Within HSE06, MgZn5S3Se3 (space group Cm) is found to have a theoretical width of the largest electronic gap close to E_F of 2.938 eV and a theoretical energy of the lowest unoccupied state relative to the highest occupied state of 2.938 eV.
Within r2SCAN, a (001) slab of clinopyroxene NaFeGe₂O₆ (7.9 Å thick layer) (remark: not the ground state) is found to have a net magnetization of 0.5 Bohr magnetons per atom.